Simulation summary

[PBEsol+D3] RbSO2F in #11, biaxially strained by +1% in the (001) plane: hole conductivity effective mass (directional harmonic mean) = 3.944 m₀, strain energy = 0.701 meV atom⁻¹, mean in-plane stress σ∥ (positive = tensile) = 0.627 GPa
[LDA] zirconium tin sulfide ZrSn2S6 in #12, biaxially strained by -2.25% in the (001) plane: hole conductivity effective mass (directional harmonic mean) = 0.468 m₀
[PBE] potassium strontium chloride KSrCl3 in #127 (remark: doubtful): hole conductivity effective mass (directional harmonic mean) = 1.918 m₀
[BLYP] Ga2Al3Sb2As3 in Cm: hole conductivity effective mass (directional harmonic mean) = 0.069 m₀
[LDA] ordered Cs0.5Rb1.5Se3 in #8: hole conductivity effective mass (directional harmonic mean) = 1.376 m₀
[GLLB-SC] indium gallium phosphide InGa2P3 in #156, biaxially strained by +1.5% in the (0001) plane: hole conductivity effective mass (directional harmonic mean) = 0.237 m₀
[PBEsol] scandium indium gallium oxide Sc2InGaO6 in #164: hole conductivity effective mass (directional harmonic mean) = 0.685 m₀
[rev-vdW-DF2] Ge2SbSe2I3 in #63: hole conductivity effective mass (directional harmonic mean) = 1.487 m₀